First-principles data

According to HSE06 on r²SCAN geometries, an O atom (bonded to 2 In and 1 Zn; 3.71 Å from the defect) at an O vacancy (charge 0; the missing O was bonded to 1 In and 3 Zn; nearest metals Zn at 1.9 Å, In at 2.2 Å, Zn at 2.3 Å, Zn at 2.3 Å and In at 3.3 Å) in a-In-Zn-O (cation ratio In:Zn = 2:1) (remark: such values missed their lab check; a learned potential made the glass; includes a lasting rearrangement of the glass) has a ¹⁷O quadrupole coupling constant (C_Q) of 4.66 MHz.